Computed values

binary-encounter-Bethe (BEB) theory on Hartree-Fock orbitals with an ωB97M-V threshold predicts that gaseous RuH2(CO)4 (name: tetracarbonyldihydridoruthenium) (remark: not checked against measurements; Hartree-Fock's electronic state may differ from DFT's) has an ionization rate constant K_iz for Maxwellian electrons at T_e = 2 eV of 2.4e-16 m³/s, an ionization rate constant K_iz for Maxwellian electrons at T_e = 3 eV of 2e-15 m³/s, an ionization rate constant K_iz for Maxwellian electrons at T_e = 5 eV of 1.4e-14 m³/s and an ionization rate constant K_iz for Maxwellian electrons at T_e = 10 eV of 8.5e-14 m³/s.
binary-encounter-Bethe (BEB) theory on Hartree-Fock orbitals with an ωB97M-V threshold predicts that gaseous Si(OMe)2(OiPr) (name: isopropoxodimethoxosilicon) (remark: not checked against measurements) has an ionization rate constant K_iz for Maxwellian electrons at T_e = 2 eV of 4.8e-16 m³/s, an ionization rate constant K_iz for Maxwellian electrons at T_e = 3 eV of 3.3e-15 m³/s, an ionization rate constant K_iz for Maxwellian electrons at T_e = 5 eV of 2.1e-14 m³/s and an ionization rate constant K_iz for Maxwellian electrons at T_e = 10 eV of 1.2e-13 m³/s.
binary-encounter-Bethe (BEB) theory on Hartree-Fock orbitals with an ωB97M-V threshold gives gaseous SiH2(CO) (name: carbonyldihydridosilicon) (remark: not checked against measurements) an ionization rate constant K_iz for Maxwellian electrons at T_e = 2 eV of 3.7e-16 m³/s, an ionization rate constant K_iz for Maxwellian electrons at T_e = 3 eV of 2.4e-15 m³/s, an ionization rate constant K_iz for Maxwellian electrons at T_e = 5 eV of 1.2e-14 m³/s and an ionization rate constant K_iz for Maxwellian electrons at T_e = 10 eV of 5.5e-14 m³/s.
binary-encounter-Bethe (BEB) theory on Hartree-Fock orbitals with an ωB97M-V threshold gives gaseous PH(SiH3) (name: hydrido(silyl)phosphorus) (remark: not checked against measurements) an ionization rate constant K_iz for Maxwellian electrons at T_e = 2 eV of 3.8e-16 m³/s, an ionization rate constant K_iz for Maxwellian electrons at T_e = 3 eV of 2.8e-15 m³/s, an ionization rate constant K_iz for Maxwellian electrons at T_e = 5 eV of 1.6e-14 m³/s and an ionization rate constant K_iz for Maxwellian electrons at T_e = 10 eV of 7.4e-14 m³/s.
binary-encounter-Bethe (BEB) theory on Hartree-Fock orbitals with an ωB97M-V threshold gives gaseous AlMe(OEt) (name: ethoxo(methyl)aluminium) (remark: not checked against measurements) an ionization rate constant K_iz for Maxwellian electrons at T_e = 2 eV of 7.2e-16 m³/s, an ionization rate constant K_iz for Maxwellian electrons at T_e = 3 eV of 3.9e-15 m³/s, an ionization rate constant K_iz for Maxwellian electrons at T_e = 5 eV of 2e-14 m³/s and an ionization rate constant K_iz for Maxwellian electrons at T_e = 10 eV of 9.5e-14 m³/s.
binary-encounter-Bethe (BEB) theory on Hartree-Fock orbitals with an ωB97M-V threshold gives gaseous Ta(tBu)Cl4 (name: (tert-butyl)tetrachlorotantalum) (remark: not checked against measurements; Hartree-Fock's electronic state may differ from DFT's) an ionization rate constant K_iz for Maxwellian electrons at T_e = 2 eV of 3.5e-16 m³/s, an ionization rate constant K_iz for Maxwellian electrons at T_e = 3 eV of 3.6e-15 m³/s, an ionization rate constant K_iz for Maxwellian electrons at T_e = 5 eV of 2.8e-14 m³/s and an ionization rate constant K_iz for Maxwellian electrons at T_e = 10 eV of 1.7e-13 m³/s.
binary-encounter-Bethe (BEB) theory on Hartree-Fock orbitals with an ωB97M-V threshold predicts that gaseous Se(iPr)Cl (name: chloro(isopropyl)selenium) (remark: not checked against measurements) has an ionization rate constant K_iz for Maxwellian electrons at T_e = 2 eV of 5.2e-16 m³/s, an ionization rate constant K_iz for Maxwellian electrons at T_e = 3 eV of 3.6e-15 m³/s, an ionization rate constant K_iz for Maxwellian electrons at T_e = 5 eV of 2.2e-14 m³/s and an ionization rate constant K_iz for Maxwellian electrons at T_e = 10 eV of 1.1e-13 m³/s.
binary-encounter-Bethe (BEB) theory on Hartree-Fock orbitals with an ωB97M-V threshold gives gaseous BiPh2 (name: diphenylbismuth) (remark: not checked against measurements) an ionization rate constant K_iz for Maxwellian electrons at T_e = 2 eV of 1.7e-15 m³/s, an ionization rate constant K_iz for Maxwellian electrons at T_e = 3 eV of 9.9e-15 m³/s, an ionization rate constant K_iz for Maxwellian electrons at T_e = 5 eV of 5.1e-14 m³/s and an ionization rate constant K_iz for Maxwellian electrons at T_e = 10 eV of 2.3e-13 m³/s.
binary-encounter-Bethe (BEB) theory on Hartree-Fock orbitals with an ωB97M-V threshold gives gaseous Ir(MeCp)(C4H6) (name: (butadiene)(methylcyclopentadienyl)iridium) (remark: not checked against measurements; Hartree-Fock's electronic state may differ from DFT's) an ionization rate constant K_iz for Maxwellian electrons at T_e = 2 eV of 1.5e-15 m³/s, an ionization rate constant K_iz for Maxwellian electrons at T_e = 3 eV of 8.6e-15 m³/s, an ionization rate constant K_iz for Maxwellian electrons at T_e = 5 eV of 4.6e-14 m³/s and an ionization rate constant K_iz for Maxwellian electrons at T_e = 10 eV of 2.1e-13 m³/s.
binary-encounter-Bethe (BEB) theory on Hartree-Fock orbitals with an ωB97M-V threshold predicts that gaseous SiCl3(NEtMe) (name: trichloro(ethylmethylamino)silane) (remark: not checked against measurements) has an ionization rate constant K_iz for Maxwellian electrons at T_e = 2 eV of 3.5e-16 m³/s, an ionization rate constant K_iz for Maxwellian electrons at T_e = 3 eV of 3.2e-15 m³/s, an ionization rate constant K_iz for Maxwellian electrons at T_e = 5 eV of 2.3e-14 m³/s and an ionization rate constant K_iz for Maxwellian electrons at T_e = 10 eV of 1.3e-13 m³/s.
binary-encounter-Bethe (BEB) theory on Hartree-Fock orbitals with an ωB97M-V threshold predicts that gaseous Rh(CO)3 (name: tricarbonylrhodium) (remark: not checked against measurements; Hartree-Fock's electronic state may differ from DFT's) has an ionization rate constant K_iz for Maxwellian electrons at T_e = 2 eV of 3.9e-16 m³/s, an ionization rate constant K_iz for Maxwellian electrons at T_e = 3 eV of 2.6e-15 m³/s, an ionization rate constant K_iz for Maxwellian electrons at T_e = 5 eV of 1.5e-14 m³/s and an ionization rate constant K_iz for Maxwellian electrons at T_e = 10 eV of 7.7e-14 m³/s.
binary-encounter-Bethe (BEB) theory on Hartree-Fock orbitals with an ωB97M-V threshold gives gaseous Ta(OMe)3 (name: trimethoxotantalum) (remark: not checked against measurements; Hartree-Fock's electronic state may differ from DFT's) an ionization rate constant K_iz for Maxwellian electrons at T_e = 2 eV of 2.4e-15 m³/s, an ionization rate constant K_iz for Maxwellian electrons at T_e = 3 eV of 9.4e-15 m³/s, an ionization rate constant K_iz for Maxwellian electrons at T_e = 5 eV of 3.6e-14 m³/s and an ionization rate constant K_iz for Maxwellian electrons at T_e = 10 eV of 1.4e-13 m³/s.
binary-encounter-Bethe (BEB) theory on Hartree-Fock orbitals with an ωB97M-V threshold gives gaseous MgH(NH2) (name: amidohydridomagnesium) (remark: not checked against measurements) an ionization rate constant K_iz for Maxwellian electrons at T_e = 2 eV of 3.5e-16 m³/s, an ionization rate constant K_iz for Maxwellian electrons at T_e = 3 eV of 2.4e-15 m³/s, an ionization rate constant K_iz for Maxwellian electrons at T_e = 5 eV of 1.3e-14 m³/s and an ionization rate constant K_iz for Maxwellian electrons at T_e = 10 eV of 5.5e-14 m³/s.
binary-encounter-Bethe (BEB) theory on Hartree-Fock orbitals with an ωB97M-V threshold predicts that gaseous SiI(OMe)3 (name: iodotrimethoxysilane) (remark: not checked against measurements) has an ionization rate constant K_iz for Maxwellian electrons at T_e = 2 eV of 5.8e-16 m³/s, an ionization rate constant K_iz for Maxwellian electrons at T_e = 3 eV of 4.4e-15 m³/s, an ionization rate constant K_iz for Maxwellian electrons at T_e = 5 eV of 2.7e-14 m³/s and an ionization rate constant K_iz for Maxwellian electrons at T_e = 10 eV of 1.3e-13 m³/s.
binary-encounter-Bethe (BEB) theory on Hartree-Fock orbitals with an ωB97M-V threshold predicts that gaseous GeMe3F (name: fluorotrimethylgermane) (remark: not checked against measurements) has an ionization rate constant K_iz for Maxwellian electrons at T_e = 2 eV of 1.9e-16 m³/s, an ionization rate constant K_iz for Maxwellian electrons at T_e = 3 eV of 1.8e-15 m³/s, an ionization rate constant K_iz for Maxwellian electrons at T_e = 5 eV of 1.3e-14 m³/s and an ionization rate constant K_iz for Maxwellian electrons at T_e = 10 eV of 7.8e-14 m³/s.
binary-encounter-Bethe (BEB) theory on Hartree-Fock orbitals with an ωB97M-V threshold predicts that gaseous Si(nPr)F2 (name: difluoro(propyl)silicon) (remark: not checked against measurements) has an ionization rate constant K_iz for Maxwellian electrons at T_e = 2 eV of 2.4e-16 m³/s, an ionization rate constant K_iz for Maxwellian electrons at T_e = 3 eV of 1.8e-15 m³/s, an ionization rate constant K_iz for Maxwellian electrons at T_e = 5 eV of 1.2e-14 m³/s and an ionization rate constant K_iz for Maxwellian electrons at T_e = 10 eV of 7e-14 m³/s.
binary-encounter-Bethe (BEB) theory on Hartree-Fock orbitals with an ωB97M-V threshold gives gaseous GeH(vinyl) (name: hydrido(vinyl)germanium) (remark: not checked against measurements) an ionization rate constant K_iz for Maxwellian electrons at T_e = 2 eV of 5.4e-16 m³/s, an ionization rate constant K_iz for Maxwellian electrons at T_e = 3 eV of 3.5e-15 m³/s, an ionization rate constant K_iz for Maxwellian electrons at T_e = 5 eV of 1.8e-14 m³/s and an ionization rate constant K_iz for Maxwellian electrons at T_e = 10 eV of 7.8e-14 m³/s.
binary-encounter-Bethe (BEB) theory on Hartree-Fock orbitals with an ωB97M-V threshold predicts that gaseous RhCp(CO)(py) (name: carbonyl(cyclopentadienyl)(pyridine)rhodium) (remark: not checked against measurements; Hartree-Fock's electronic state may differ from DFT's) has an ionization rate constant K_iz for Maxwellian electrons at T_e = 2 eV of 2e-15 m³/s, an ionization rate constant K_iz for Maxwellian electrons at T_e = 3 eV of 1e-14 m³/s, an ionization rate constant K_iz for Maxwellian electrons at T_e = 5 eV of 5e-14 m³/s and an ionization rate constant K_iz for Maxwellian electrons at T_e = 10 eV of 2.3e-13 m³/s.
binary-encounter-Bethe (BEB) theory on Hartree-Fock orbitals with an ωB97M-V threshold gives gaseous Si(NiPr2) (name: (diisopropylamido)silicon) (remark: not checked against measurements) an ionization rate constant K_iz for Maxwellian electrons at T_e = 2 eV of 1.8e-15 m³/s, an ionization rate constant K_iz for Maxwellian electrons at T_e = 3 eV of 8.1e-15 m³/s, an ionization rate constant K_iz for Maxwellian electrons at T_e = 5 eV of 3.7e-14 m³/s and an ionization rate constant K_iz for Maxwellian electrons at T_e = 10 eV of 1.6e-13 m³/s.
binary-encounter-Bethe (BEB) theory on Hartree-Fock orbitals with an ωB97M-V threshold predicts that gaseous MnCl (name: manganese monochloride) (remark: not checked against measurements; Hartree-Fock's electronic state may differ from DFT's) has an ionization rate constant K_iz for Maxwellian electrons at T_e = 2 eV of 4.9e-16 m³/s, an ionization rate constant K_iz for Maxwellian electrons at T_e = 3 eV of 2.9e-15 m³/s, an ionization rate constant K_iz for Maxwellian electrons at T_e = 5 eV of 1.5e-14 m³/s and an ionization rate constant K_iz for Maxwellian electrons at T_e = 10 eV of 6.2e-14 m³/s.
binary-encounter-Bethe (BEB) theory on Hartree-Fock orbitals with an ωB97M-V threshold predicts that gaseous InMe2(acac) (name: (acetylacetonato)dimethylindium) (remark: not checked against measurements) has an ionization rate constant K_iz for Maxwellian electrons at T_e = 2 eV of 5.7e-16 m³/s, an ionization rate constant K_iz for Maxwellian electrons at T_e = 3 eV of 4.2e-15 m³/s, an ionization rate constant K_iz for Maxwellian electrons at T_e = 5 eV of 2.7e-14 m³/s and an ionization rate constant K_iz for Maxwellian electrons at T_e = 10 eV of 1.5e-13 m³/s.
binary-encounter-Bethe (BEB) theory on Hartree-Fock orbitals with an ωB97M-V threshold predicts that gaseous Mo(PF3) (name: (trifluorophosphine)molybdenum) (remark: not checked against measurements; Hartree-Fock's electronic state may differ from DFT's; a ground state's spin is unsure) has an ionization rate constant K_iz for Maxwellian electrons at T_e = 2 eV of 9.3e-16 m³/s, an ionization rate constant K_iz for Maxwellian electrons at T_e = 3 eV of 4.6e-15 m³/s, an ionization rate constant K_iz for Maxwellian electrons at T_e = 5 eV of 2.1e-14 m³/s and an ionization rate constant K_iz for Maxwellian electrons at T_e = 10 eV of 8.5e-14 m³/s.
binary-encounter-Bethe (BEB) theory on Hartree-Fock orbitals with an ωB97M-V threshold gives gaseous GaMe(tBu) (name: (tert-butyl)(methyl)gallium) (remark: not checked against measurements) an ionization rate constant K_iz for Maxwellian electrons at T_e = 2 eV of 9.3e-16 m³/s, an ionization rate constant K_iz for Maxwellian electrons at T_e = 3 eV of 5e-15 m³/s, an ionization rate constant K_iz for Maxwellian electrons at T_e = 5 eV of 2.6e-14 m³/s and an ionization rate constant K_iz for Maxwellian electrons at T_e = 10 eV of 1.2e-13 m³/s.
binary-encounter-Bethe (BEB) theory on Hartree-Fock orbitals with an ωB97M-V threshold predicts that gaseous BaS (name: barium monosulfide) (remark: not checked against measurements; too low, as an outer core shell is left out) has an ionization rate constant K_iz for Maxwellian electrons at T_e = 2 eV of 5.8e-15 m³/s, an ionization rate constant K_iz for Maxwellian electrons at T_e = 3 eV of 2.2e-14 m³/s, an ionization rate constant K_iz for Maxwellian electrons at T_e = 5 eV of 7.2e-14 m³/s and an ionization rate constant K_iz for Maxwellian electrons at T_e = 10 eV of 2e-13 m³/s.
binary-encounter-Bethe (BEB) theory on Hartree-Fock orbitals with an ωB97M-V threshold gives gaseous MoCl(NMe2) (name: chloro(dimethylamido)molybdenum) (remark: not checked against measurements; Hartree-Fock's electronic state may differ from DFT's) an ionization rate constant K_iz for Maxwellian electrons at T_e = 2 eV of 6.4e-16 m³/s, an ionization rate constant K_iz for Maxwellian electrons at T_e = 3 eV of 4.2e-15 m³/s, an ionization rate constant K_iz for Maxwellian electrons at T_e = 5 eV of 2.4e-14 m³/s and an ionization rate constant K_iz for Maxwellian electrons at T_e = 10 eV of 1.2e-13 m³/s.
binary-encounter-Bethe (BEB) theory on Hartree-Fock orbitals with an ωB97M-V threshold predicts that gaseous PHCl2 (name: dichlorophosphine) (remark: not checked against measurements) has an ionization rate constant K_iz for Maxwellian electrons at T_e = 2 eV of 2e-16 m³/s, an ionization rate constant K_iz for Maxwellian electrons at T_e = 3 eV of 1.8e-15 m³/s, an ionization rate constant K_iz for Maxwellian electrons at T_e = 5 eV of 1.3e-14 m³/s and an ionization rate constant K_iz for Maxwellian electrons at T_e = 10 eV of 6.8e-14 m³/s.
binary-encounter-Bethe (BEB) theory on Hartree-Fock orbitals with an ωB97M-V threshold predicts that gaseous ClO2F (name: fluorodioxochlorine) (remark: not checked against measurements) has an ionization rate constant K_iz for Maxwellian electrons at T_e = 2 eV of 1.9e-17 m³/s, an ionization rate constant K_iz for Maxwellian electrons at T_e = 3 eV of 2.7e-16 m³/s, an ionization rate constant K_iz for Maxwellian electrons at T_e = 5 eV of 2.9e-15 m³/s and an ionization rate constant K_iz for Maxwellian electrons at T_e = 10 eV of 2.3e-14 m³/s.
binary-encounter-Bethe (BEB) theory on Hartree-Fock orbitals with an ωB97M-V threshold predicts that gaseous Mo(NtBu)2H (name: bis(tert-butylimido)hydridomolybdenum) (remark: not checked against measurements; Hartree-Fock's electronic state may differ from DFT's) has an ionization rate constant K_iz for Maxwellian electrons at T_e = 2 eV of 8.5e-16 m³/s, an ionization rate constant K_iz for Maxwellian electrons at T_e = 3 eV of 5.9e-15 m³/s, an ionization rate constant K_iz for Maxwellian electrons at T_e = 5 eV of 3.7e-14 m³/s and an ionization rate constant K_iz for Maxwellian electrons at T_e = 10 eV of 2e-13 m³/s.
binary-encounter-Bethe (BEB) theory on Hartree-Fock orbitals with an ωB97M-V threshold gives gaseous B(NMe2) (name: (dimethylamido)boron) (remark: not checked against measurements) an ionization rate constant K_iz for Maxwellian electrons at T_e = 2 eV of 4.1e-16 m³/s, an ionization rate constant K_iz for Maxwellian electrons at T_e = 3 eV of 2.6e-15 m³/s, an ionization rate constant K_iz for Maxwellian electrons at T_e = 5 eV of 1.4e-14 m³/s and an ionization rate constant K_iz for Maxwellian electrons at T_e = 10 eV of 6.7e-14 m³/s.
binary-encounter-Bethe (BEB) theory on Hartree-Fock orbitals with an ωB97M-V threshold gives gaseous Me2S2 (name: dimethyl disulfide) (remark: not checked against measurements) an ionization rate constant K_iz for Maxwellian electrons at T_e = 2 eV of 5.4e-16 m³/s, an ionization rate constant K_iz for Maxwellian electrons at T_e = 3 eV of 3.7e-15 m³/s, an ionization rate constant K_iz for Maxwellian electrons at T_e = 5 eV of 2.1e-14 m³/s and an ionization rate constant K_iz for Maxwellian electrons at T_e = 10 eV of 1e-13 m³/s.
binary-encounter-Bethe (BEB) theory on Hartree-Fock orbitals with an ωB97M-V threshold gives gaseous BH3(OMe2) (name: (dimethyl ether)trihydridoboron) (remark: not checked against measurements) an ionization rate constant K_iz for Maxwellian electrons at T_e = 2 eV of 1.7e-16 m³/s, an ionization rate constant K_iz for Maxwellian electrons at T_e = 3 eV of 1.6e-15 m³/s, an ionization rate constant K_iz for Maxwellian electrons at T_e = 5 eV of 1.1e-14 m³/s and an ionization rate constant K_iz for Maxwellian electrons at T_e = 10 eV of 6.4e-14 m³/s.
binary-encounter-Bethe (BEB) theory on Hartree-Fock orbitals with an ωB97M-V threshold gives gaseous BHEt2 (name: diethylborane) (remark: not checked against measurements) an ionization rate constant K_iz for Maxwellian electrons at T_e = 2 eV of 1.9e-16 m³/s, an ionization rate constant K_iz for Maxwellian electrons at T_e = 3 eV of 1.9e-15 m³/s, an ionization rate constant K_iz for Maxwellian electrons at T_e = 5 eV of 1.5e-14 m³/s and an ionization rate constant K_iz for Maxwellian electrons at T_e = 10 eV of 8.6e-14 m³/s.